Ni3Si (space group Pm-3m) | LDA | near-Fermi-level density of states (DOS, window half-width ≈ 0.2 eV) 0.520 states/eV per atom | average Fermi velocity 1.549 10⁵ m/s
CrIr₄ (space group I4/m, no. 87) | r2SCAN | near-Fermi-level density of states (DOS, window half-width ≈ 0.2 eV) 0.894 states/eV per atom
Zr₂Au₄Mg₃ (space group C2/m, no. 12), constrained to the Zr₂Au₄Zn₃ lattice | HSE06 | near-Fermi-level density of states (DOS, window half-width ≈ 0.2 eV) 0.437 states/eV per atom
Co₂AgAl₃ (space group P3m1, no. 156), constrained to the Co₂CuAl₃ lattice | LDA | near-Fermi-level density of states (DOS, window half-width ≈ 0.2 eV) 0.682 states/eV per atom | spin polarisation near the Fermi level -39.70 % | maximum spin magnetic moment on a single atom 1.624 μ_B | spin-orbit-induced magnetic anisotropy energy (positive for an easy axis) 0.045 meV/atom | magnetocrystalline anisotropy constant K (K > 0 for an easy axis) 0.552 MJ/m³ | orbital magnetic moment of the most magnetic element 0.091 μ_B
Pd₂Co₃In₃ (space group P6̄2m, no. 189) | PBEsol | near-Fermi-level density of states (DOS, window half-width ≈ 0.2 eV) 1.146 states/eV per atom | spin polarisation near the Fermi level -70.60 % | maximum spin magnetic moment on a single atom 1.379 μ_B
Nb₆Cr₂Sn (space group Imm2, no. 44) | LDA | near-Fermi-level density of states (DOS, window half-width ≈ 0.2 eV) 1.046 states/eV per atom
FeAlGe (space group P42/mmc) | TPSS | near-Fermi-level density of states (DOS, window half-width ≈ 0.2 eV) 0.613 states/eV per atom
BaNi₃ (space group R3̄m, no. 166) | r2SCAN | near-Fermi-level density of states (DOS, window half-width ≈ 0.2 eV) 0.818 states/eV per atom | average Fermi velocity 3.147 10⁵ m/s
Nb₂Ru₅Ni (space group Pmmm, no. 47) | SG4 | near-Fermi-level density of states (DOS, window half-width ≈ 0.2 eV) 0.933 states/eV per atom
NiPtAl₂ (space group P4/mmm, no. 123), sheared by +3% between the [100] and [001] axes | PBEsol | near-Fermi-level density of states (DOS, window half-width ≈ 0.2 eV) 0.415 states/eV per atom | average Fermi velocity 6.587 10⁵ m/s | energy relative to the unstrained structure 4.029 meV/atom | stress in shear 3.308 GPa
Hf₆NO (space group R3̄, no. 148), under 1.5 GPa | optB88-vdW | near-Fermi-level density of states (DOS, window half-width ≈ 0.2 eV) 0.520 states/eV per atom
Hf₂VNi₃ (space group R3̄m, no. 166) | r2SCAN+rVV10 | near-Fermi-level density of states (DOS, window half-width ≈ 0.2 eV) 1.063 states/eV per atom
Ca₂Rh₃Zn (space group R3̄m, no. 166) | PBEsol | near-Fermi-level density of states (DOS, window half-width ≈ 0.2 eV) 0.898 states/eV per atom
Sc₅SeTe₄ (space group R3̄m, no. 166) | r2SCAN+D3(BJ)-ATM | near-Fermi-level density of states (DOS, window half-width ≈ 0.2 eV) 0.706 states/eV per atom
Hf2AlO (space group P63/mmc) | PBEsol | near-Fermi-level density of states (DOS, window half-width ≈ 0.2 eV) 0.540 states/eV per atom | G_Hill 89.07 GPa | Hill-averaged Young's modulus 225.4 GPa | stiffness matrix element C11 274.9 GPa | stiffness matrix element C12 78.72 GPa | stiffness matrix element C13 123.9 GPa
MnCo₅Ga₂ (space group I4/mmm, no. 139), under biaxial strain of -1% in the (110) plane | r2SCAN | near-Fermi-level density of states (DOS, window half-width ≈ 0.2 eV) 0.321 states/eV per atom | spin polarisation near the Fermi level 22.09 % | maximum spin magnetic moment on a single atom 3.304 μ_B